{"compound": "tetragonal Br5GaK4", "space_group": "No. 79", "method": "DFT-HSE06", "remark": "without LO-TO splitting", "highest-frequency Γ mode without LO–TO splitting [cm^-1]": 120}
{"compound": "orthorhombic ordered In0.5Al0.5N", "space_group": "No. 26", "system": "-0.8% (010) biaxial strain", "measured": "In0.5Al0.5N (alloy, wurtzite, P63mc): optical gap = 2.56 eV (film, sputtered on sapphire, degenerate n-type 10^20-10^21 cm-3, Burstein-Moss shifted)", "method": "DFT-HSE06", "calculated bandgap energy [eV]": 2.55}